{"compound": "Sr4Bi2S", "space_group": "I4/mmm", "method": "r2SCAN meta-GGA", "remark": "without LO-TO splitting", "top zone-centre optical mode [cm-1]": 331}
{"compound": "C38H40Cl6N6O2S2", "space_group": "P-1", "system": "at 2 GPa", "method": "r2SCAN+D3(BJ)", "remark": "doubtful: the cell isn't fully relaxed; without LO-TO splitting", "top zone-centre optical mode [cm-1]": 3204}
{"compound": "tetragonal WCu8", "space_group": "I4/mmm", "method": "EAM (force field)", "remark": "doubtful: it relaxed to a cell whose proportions differ from the given one's by over 8%; without LO-TO splitting", "top zone-centre optical mode [cm-1]": 242}
{"compound": "tetragonal Pt4Pd4Ga", "space_group": "I4/mmm", "method": "MACE-MPA-0 (machine-learned potential)", "remark": "without LO-TO splitting", "top zone-centre optical mode [cm-1]": 192}